Computed values

Formula & Space group & Functional & Remark & Result \\
\hline
CGaY$_{2}$ & R$\bar{3}$m & DFT (LDA) & - & E$_{form}$ -0.40 eV/atom \\
CdMg$_{2}$Se$_{4}$Zn & Amm2 & r²SCAN+D4 & without LO-TO splitting & highest optical phonon frequency at Γ 307 cm⁻¹ \\
STe$_{2}$Ti & P2$_{1}$/m & vdW-DF-cx & - & density of states N(E) averaged over approximately E$_{F}$ ± 0.2 eV 0.270 states/eV per atom \\
PdPt$_{2}$Te$_{6}$ & R$\bar{3}$ & DFT-PBEsol & - & K$_{0}$ 68 GPa \\